MnPt6Zn (#123) by DFT-LDA → density of states within about 0.2 eV of the Fermi level 0.824 states/eV per atom, spin polarisation near the Fermi level 18.79 %, largest spin moment on one atom 3.501 μB
Fe7Pb (#139) by HSE → density of states within about 0.2 eV of the Fermi level 0.466 states/eV per atom, spin polarisation near the Fermi level -50.01 %, largest spin moment on one atom 3.082 μB